With r2SCAN meta-GGA, we obtain for Si at the Σ5 (310)[001] symmetric tilt grain boundary in fcc Al (one solute atom per 1.01 nm²) (remark: not checked against measurements) a free-surface segregation energy from a substitutional site in bulk Al (negative if bound) (solute at its most stable site on either fracture surface) of -0.54 eV.
With DFT (PBEsol), we obtain for an uncharged 180° domain wall in an NbOI2-type monolayer of NbOI2 (at +4% strain along the metal-oxygen chain axis with the other axis held, started between two pairs of chains, two walls per 2 cells) (remark: not checked against measurements; the wall may be at a saddle, and functionals differ widely) a wall energy (negative if stripes are preferred) of 0.60 meV/Å and a peak polar displacement between the walls as a share of the uniform layer's of 0.99.
Calculations on orthorhombic Nb1 P1 Se1 (#71) (relaxed using the r2SCAN functional, a the shortest axis and c the longest) with PBEsol + Boltzmann transport with a constant mean free path (remark: the same calculation in r2SCAN missed its lab check; so anisotropic that a polycrystal's value can lie far from the mean) yield an apparent carrier density from the size of the mean Hall coefficient at 295 K of 2.25 ×10²² cm⁻³ and a Hall mobility at 295 K per nm of mean free path of 1.29 cm²/(V s).
Calculations on single Nb atom on freestanding 1H-WS2 monolayer with one S vacancy in the top S layer with RPBE on r²SCAN+rVV10 geometries (remark: the same calculation in r2SCAN+rVV10 missed its lab check) yield a binding energy (at its deepest site, against the free atom, positive if bound) of 4.56 eV, an energy relative to the free atom (at the transition state for passing through) of -0.24 eV, an energy relative to an adatom on the pristine sheet (at its deepest site) of -2.96 eV and an energy relative to an adatom on the pristine sheet (at the transition state for passing through) of 1.36 eV.
With r²SCAN+rVV10, we obtain for monoclinic (P21/c) Hf0.5Zr0.5O2 with Ca on 3.12% of the cation sites and compensating vacancies on 1.56% of the O sites (clamped to the polar phase's (001) plane at 0% biaxial strain, in its own lowest orientation, one quasi-random Zr16Hf15CaO63 cell) an effective coordination number of O of 3.4 and a mean bond length of O of 2.133 Å.
With r²SCAN+rVV10, we obtain for the polar Pca2₁ phase of Hf0.5Zr0.5O2 with 6.25 cat.% Ga and compensating vacancies on 1.56% of O sites ((001) film, biaxial strain ε = 0%, one quasi-random cation arrangement in a Hf15Zr15Ga2O63 cell) an effective coordination number of O of 3.3 and a mean bond length of O of 2.122 Å.
With LAK on r²SCAN geometries, we obtain for an O atom (bonded to 2 In, 1 Ga and 1 Zn; 3.14 Å from the defect) at an O vacancy (charge 0; the missing O was bonded to 2 In, 1 Ga and 1 Zn; nearest metals In at 2.0 Å, In at 2.1 Å, Ga at 2.4 Å, Zn at 2.4 Å and In at 3.2 Å) in InGaZnO4 (amorphous) (remark: such values missed their lab check; a learned potential made the glass) a quadrupole coupling C_Q of ¹⁷O of 2.62 MHz.
Calculations on one Kr atom in low-density non-crystalline SiO2 (most stable location in one simulation box, center-to-nearest-atom distance in undisturbed glass: 3.49 Å, shortest contact: Kr···O 3.51 Å) with r²SCAN+rVV10 (remark: not checked against measurements; the glass is a bond-switching model) yield a solution energy (from the free gas, negative if bound) of -0.26 eV and a zero-point correction to the solution energy of 0.00 eV.